A film with its surfaces parallel to the (001) planes of Ta2WSi6 (~13 Å slab cut parallel to {0001} of the hexagonal parent structure, with Hf occupying the outermost Ta sites) was studied in revPBE, where its electronic DOS in a window of about ±0.2 eV centered on the Fermi energy equals 0.422 states/eV per atom. HfZrS3Se (Pm, monoclinic) was studied in PET-MAD-S 1.6+D3(BJ) (machine-learned potential), where its volume equals 23.3 Å³ per atom. A neutral Se vacancy (site 3 of 3) in Cd2SSe (P3m1) (36-atom cell) was studied in PBEsol, where its average nearest-neighbor outward relaxation at the defect site equals -0.524 Å and its maximum host-atom displacement Δr_max equals 0.578 Å. In substituting for Mo in NbMoN2 (P-6m2) (1 in 9) was studied in PBEsol, where its electronic DOS in a window of about ±0.4 eV centered on the Fermi energy equals 0.394 states/eV per atom. Ti2HfCN2 (I4/mmm, tetragonal) was studied in PBE, where its electronic DOS in a window of about ±0.2 eV centered on the Fermi energy equals 0.364 states/eV per atom. A nanosheet of InGaSeTe (R3m, rhombohedral) (3-layer stack) was studied in HSE06@PBE (remark: doubtful), where its valence band maximum below the vacuum level equals 5.61 eV. Within PBE, CuBiO3 (R-3c, rhombohedral) is found to have an electronic DOS in a window of about ±0.4 eV centered on the Fermi energy of 0.628 states/eV per atom. Within PBEsol, the point defect Pt(Co) in CoNi3Si4 (R3, rhombohedral) (1 of 4 replaced) is found to have an a-axis length of 6.337 Å, a unit cell dimension c of 7.723 Å, a mean distance between the dopant and its 7 nearest neighbours of 2.497 Å and an atomic volume change ΔΩ/Ω0 of 2.363 %. Ni2GeO4 (I4_1/amd, tetragonal) was studied in r²SCAN, where its maximum local spin moment equals 1.658 μB. When Ni2GeO4 (cubic, Fd-3m) is measured, the ordered moment is 2.2 μB (for Ni, 4.2 K). W2MoReS8 (Pmm2, orthorhombic) was studied in PET-MAD-S 1.6 (machine-learned potential) (remark: doubtful: it includes the strain energy of another functional's geometry), where its formation enthalpy equals -0.81 eV atom⁻¹. Within PBEsol, In2Al5AsSbP5 (Cm, monoclinic) is found to have a volume of 23.2 Å³ per atom. Within r²SCAN, a neutral Ti vacancy in TiSi (Cmmm) (32-atom cell) is found to have an electronic DOS in a window of about ±0.4 eV centered on the Fermi energy of 0.579 states/eV per atom. The (010) face of CdSb (Pbca, orthorhombic) (12.2 Å thick) was studied in LDA, where its EA equals 4.23 eV. A nanosheet of CdCl2-type CoCl2 (2-layer stack) was studied in MS2, where its valence band maximum below the vacuum level equals 6.92 eV. Within r2SCAN+D4, the (0001) face of Lu2S3 (R-3c, rhombohedral) (6.0 Å thick) is found to have an EA of 2.81 eV. Within PBEsol, Sc2GaAl3N6 (C2/m, monoclinic) is found to have a static relative permittivity of 32.7.